DFT results

Compound & Case & Theory & Remark & Area-normalized excess energy ΔE/2A (average of both faces, relative to the crystal and free HF and H2O at 0 K) [J m-2] & Formation energy relative to bulk monoclinic P21/c and gas-phase HF and H2O at 0 K [meV per cation] \\
\hline
freestanding (001)-oriented HfO2 thin film 6 cation layers thick, cut from the ferroelectric orthorhombic Pca2_1 phase & polar axis c, 1×2 cell, with 1 × (F⁻ added on the positive face and O replaced by F on the negative face) per 52 Å² cell & LDA on r²SCAN+rVV10 geometries & not checked against measurements; includes the effect of the field from its faces' net charge & 1.729 & 519.8 \\